Ge migrating at the Si(001)–SiO2 boundary (path Si⁰→Si³⁺→O, model A, entry #1, r(Si–Si) = 2.39 Å, θ(Si–O–Si) = 118°)
functional: PET-MAD (a learned potential)
energy difference for the hop (final minus initial): 0.718 eV
migration barrier E_m: 0.768 eV

B at void site 1 (no neighbors) in the film of an a-Ti0.50(Si,Ge)0.50/Si0.5Ge0.5 contact (sample 17)
functional: PET-MAD (a learned potential, unrelaxed)
dopant segregation energy referenced to the bulk: 2.21 eV

(11-24) grain boundary in Ru with interstitial C at site 1
functional: LDA (CP2K, on a learned potential's structure)
RA product: 0.6142 fΩ m²

a (10-13) grain boundary in Ru with S in hole 1 and C in hole 3
functional: PET-MAD (a learned potential)
segregation energy normalized by the number of defects: -0.615 eV
excess volume per unit area: 0.830 Å

selenium dopant occupying silicon site 4 (surrounded by 2 Ti, 2 Ge and 2 Si) in the film of an a-Ti0.50(Si,Ge)0.50-on-Si0.5Ge0.5 contact (wide sample 2)
functional: PET-MAD (a learned potential, unrelaxed)
dopant segregation energy referenced to the bulk: -1.53 eV

Cu Σ11(113) GB (2× supercell) with S substituted at its most open site
functional: DFT (r2SCAN)
segregation energy normalized by the number of defects: -0.262 eV
E_GB: 0.158 J m⁻²
excess volume per unit area: 0.894 Å
RA product: 0.6877 fΩ m²

insertion reaction of GaCl with the H3C–SiH3 σ bond
functional: MP2 (PySCF)
activation barrier for insertion: 216.42 kJ/mol
ΔE_r: 0.70 kJ/mol
ΔE_ST of the inserting species: 351.92 kJ/mol

chemisorbed oxygen on Mo(110) with +9% lattice strain
functional: r2SCAN (VASP)
O adsorption energy at 1/4 ML coverage: -4.16 eV
energy of adsorption of additional oxygen from 1/4 up to 1/2 monolayer coverage: -4.06 eV
incremental adsorption energy of O from 1/2 to 1 ML coverage: -3.56 eV
surface-normal vibrational wavenumber of O at 1/4 ML: 467 cm⁻¹